{"compound": "NiPtPdTiSi4", "space_group": "Pm, monoclinic", "system": "(2,2) superlattice", "method": "DFT (PBE)", "average distance between Pt and its 10 nearest neighbours [Å]": 2.687, "average distance between Pd and its 10 nearest neighbours [Å]": 2.695}
{"compound": "PtPdGeSi", "space_group": "Pm, monoclinic", "system": "(1,1) superlattice", "method": "DFT (PBEsol)", "average distance between Pt and its 10 nearest neighbours [Å]": 2.695, "average distance between Pd and its 10 nearest neighbours [Å]": 2.693}